Simulation summary

formula & symmetry & case & functional & remark & result \\
\hline
CHCNCH(ads) on Ir(111) & - & - & optB88-vdW//rev-vdW-DF2 & the same calculation in rev-vdW-DF2 missed its lab check & formation energy (against CH4(g), NH3(g) and H2(g)) 3.84 eV \\
wurtzite Zn0.67Mg0.33O with Li on 8.33% of the cation sites and compensating vacancies on 4.17% of the O sites & - & stress-free, one quasi-random Zn28Mg16Li4O46 cell & HSE06 & this method missed its lab check & calculated band gap (counting any defect levels) 3.3 eV \\
the gas-phase dissociative electron attachment e⁻ + FNO → NF⁻ + O & - & - & CCSD(T)//ωB97X-D3(BJ) & not checked against measurements & thermochemical threshold energy at 0 K 5.53 eV \\
TaC & Fm-3m & N trapped at a vacancy of Ta & PBEsol on rescaled r²SCAN geometries & not checked against measurements & log10 of the vacancies per host atom needed to trap half of the N (100 °C) -49.3; log10 of the vacancies per host atom needed to trap half of the N (400 °C) -27.9; log10 of the vacancies per host atom needed to trap half of the N (800 °C) -18.0 \\
gas-phase dissociative ionization e⁻ + V(OMe) → V⁺ + OCH3 + 2 e⁻ & - & - & B2GP-PLYP-D3(BJ)//ωB97X-D3(BJ) & not checked against measurements & thermochemical threshold energy at 0 K 10.42 eV \\
alpha-quartz SiO$_2$ & - & Zn substituting for Si (ZnSi), lowest-energy configuration for each charge state & DD-r²SCAN & depends on the cell's size; not checked against measurements & lowest principal value of the elastic dipole (positive if it expands the crystal) (charge 0) -12.1 eV; middle principal value of the elastic dipole (positive if it expands the crystal) (charge 0) 7.9 eV; highest principal value of the elastic dipole (positive if it expands the crystal) (charge 0) 17.9 eV \\
gas-phase DEA reaction SiFBrI$_2$ + e⁻ → SiBrI$_2$ + F⁻ & - & - & PBE0-D3(BJ)//ωB97X-D3(BJ) & not checked against measurements & thermochemical threshold energy at 0 K 2.73 eV \\
β-Si$_3$N$_4$ & P6$_3$/m, no. 176 & Se substituting for N (SeN), charge +1, on the N site with 3 Si at 1.73 to 1.74 Å, atom: N with 4 Si at 1.81 to 2.13 Å, 4.4 Å from the defect & r2SCAN & - & Bader charge of N (ground state) -2.32 e; change in the Bader charge of N (from the perfect crystal) -0.01 e \\
RuAl & Pm$\bar{3}$m, no. 221 & free-standing [100] nanowire (d = 0.48 nm), 4-atom Al$_2$Ru$_2$ repeat unit & RPBE on rescaled r²SCAN geometries & - & density of states at the Fermi level 0.881 states/(eV atom) \\
aqueous reaction HF + H16OSi10 (SMILES O[Si]12[SiH2][SiH]3[SiH2][SiH]([SiH2][SiH]([SiH2]3)[SiH2]1)[SiH2]2) → H17FOSi10 (SMILES O[Si]1(F)[SiH2][SiH]2[SiH2][SiH]([SiH3])[SiH2][SiH]([SiH2]2)[SiH2]1) & - & undissociated solutes at 1 mol L⁻¹ in pure water, no explicit solvent molecules & DLPNO-CCSD(T)/CBS//B3LYP-D4 plus ωB97M-V/SMD solvation & checked against only a few measurements; the continuum hydrates HF too weakly & Gibbs energy of reaction at 25 °C -79.9 kJ/mol \\
the gas-phase ion-pair formation e⁻ + ZrCl2(OiPr) → ZrCl2⁻ + OiPr⁺ (rearranged) + e⁻ & - & - & PBE0-D3(BJ)//ωB97X-D3(BJ) & not checked against measurements & thermochemical threshold energy at 0 K 9.57 eV \\
clean Mo(110) & - & C atom (bonded to 3 H and C) of intact adsorbed BuNH2, at a coverage of 0.89/nm² & RPBE ΔSCF on r²SCAN+rVV10 geometries & its lab check passed, but had no case like this; the hole is probably overscreened in this small cell & core-level C 1s binding energy (from the Fermi level, calibrated to one measured line) 284.97 eV \\
V_O–F complex near the a-SiO$_2$/a-InGaZnO$_4$ interface & - & 0.3 Å deep in a-SiO$_2$, measured from interface 1 & HSE06 & one site in one model; a nearby site is lower; a lower state of another sort isn't counted; not checked against measurements & binding energy (positive if bound) relative to a free F atom (Fermi level at the VBM of amorphous InGaZnO4) 3.52 eV; binding energy (positive if bound) relative to a free F atom (Fermi level at mid-gap of amorphous InGaZnO4) 4.84 eV; binding energy (positive if bound) relative to a free F atom (Fermi level at the CBM of amorphous InGaZnO4) 6.15 eV \\
aqueous Si–N bond hydrolysis in the silicon nitride model cluster SiF$_3$-NHSiH$_3$ with assistance from H$_2$PO$_4$⁻ & - & 3 added explicit waters, c(etchant) = 1 mol/L, along the associative path & PBE0-D3(BJ)/SMD//B3LYP-D4 & this method missed its lab check & Gibbs energy of the seventh intermediate relative to the separated reactants (adduct, 25 °C) -27.1 kJ/mol; Gibbs energy of the eighth transition state relative to the separated reactants (Si-N breaks, 25 °C) -4.3 kJ/mol; Gibbs energy of the product complex relative to the separated reactants (25 °C) -43.7 kJ/mol \\
a-In–Ga–Zn–O with cation ratio In:Ga:Zn = 3:1:1 & - & O atom (bonded to 1 In, 1 Ga and 1 Zn; 2.97 Å from the defect) at an O vacancy holding one H (charge +1; as H on metal; the missing O was bonded to 2 In and 2 Zn; nearest metals Zn at 1.8 Å, In at 2.2 Å, Zn at 2.6 Å, In at 3.1 Å and Ga at 3.1 Å) & LAK on r²SCAN geometries & such values missed their lab check; a learned potential made the glass & quadrupole coupling C_Q of ¹⁷O 4.07 MHz \\
W–S divacancy in freestanding monolayer 2H-WS$_2$ & - & - & dielectric-dependent range-separated hybrid r²SCAN & such values missed their lab check & transition level above valence band (-1/-2) 2.62 eV; transition level below conduction band (-1/-2) 0.31 eV; transition level relative to the vacuum level (-1/-2) -3.81 eV \\
aqueous-phase [Ir(NH$_3$)$_4$(H$_2$O)$_2$]3+ & - & octahedral coordination, spin singlet & ωB97M-V/SMD//B3LYP-D4 with no outer waters & - & HOMO energy -10.246 eV; LUMO energy (may be a diffuse state) 0.449 eV; continuum solvation energy -1859.4 kJ/mol; dipole moment (about the center of mass) 0.45 D \\
gas-phase reaction WCl3(NH2)3 → WCl2(NH2)3 + Cl & - & - & PBE0-D3(BJ) & - & bond dissociation enthalpy at 298 K 230.9 kJ/mol; reaction entropy at 298 K and 1 bar 144 J/(mol K) \\
gaseous SbO2F & - & name: fluorodioxoantimony & ωB97M-V without VV10//ωB97X-D3(BJ) & not checked against measurements & mean static electronic polarizability 6.35 Å³ \\
a-In–Ga–Zn–O with cation ratio In:Ga:Zn = 1:1:2 & - & O atom (bonded to 2 In and 2 Zn; 2.94 Å from the defect) at an O vacancy holding two H (charge 0; as two H on metals; the missing O was bonded to 1 In, 1 Ga and 2 Zn; nearest metals In at 1.9 Å, Zn at 2.4 Å, Zn at 2.4 Å, Ga at 2.7 Å and Zn at 3.4 Å) & r2SCAN & not checked against measurements; a learned potential made the glass; includes a lasting rearrangement of the glass; with the core hole its sign may differ & initial-state O 1s binding-energy shift (relative to its element's mean in the defect-free film) 0.51 eV; initial-state O 1s binding-energy shift (relative to the same atom without the defect) 0.01 eV \\
monoclinic HfO$_2$ & - & O vacancy next to H in an interstitial position (V$_{O}$–H$_{i}$), charge -2, spin 1/2, on the O site with 4 Hf at a mean 2.20 Å, about C1 symmetry, nucleus: Hf with 1 H at 1.96 Å and 6 O at 2.10 to 2.31 Å, 3.22 Å from the atom with the most spin & DD-PBE0 on HSE06 geometries & hardly checked against measurements for such a metal; the orbital term is left out, and may be large; the isotropic part lacks core polarization & isotropic ¹⁷⁷Hf hyperfine coupling a 11.1 MHz; axial ¹⁷⁷Hf hyperfine coupling b (A∥ = a + 2b) 5.61 MHz \\
second transition state in the aqueous oxidation of the Si-C bond of Si(OSiH3)3-CH3 (a cluster model of a low-k organosilicate) by HO2⁻ & - & 3 further explicit waters, etchant at 1 mol/L, multistep oxidation; at this point: C-O forms, Si-C breaks and O-O breaks & B3LYP-D4/C-PCM & - & Si-C distance (bond to the leaving group) 2.092 Å; magnitude of the imaginary frequency 554 cm-1 \\
In DB (neighbors: 2 As, 1 O) near the HfO$_2$/InAs(001) interface (In-terminated InAs) & - & 0.3 Å into the InAs from interface 1, the upper cation-terminated (001) face of InAs against HfO2, total charge +1, reaction: In-H + H on an anion → bare In + H2 & r2SCAN & one path at one site in one model; not checked against measurements & energy of the initial state relative to the neutral dangling bond alone, H2 in the gas and a hole at the valence edge of InAs -1.17 eV; energy of the transition state relative to the neutral dangling bond alone, H2 in the gas and a hole at the valence edge of InAs -0.48 eV; energy of the final state relative to the neutral dangling bond alone, H2 in the gas and a hole at the valence edge of InAs -0.62 eV \\
gas-phase reaction Y(OEt)3 + NH3 → Y(NH2)(OEt)2 + EtOH & - & - & CCSD(T)//PBE0-D3(BJ) & not checked against measurements & reaction enthalpy at 298 K 80.6 kJ/mol \\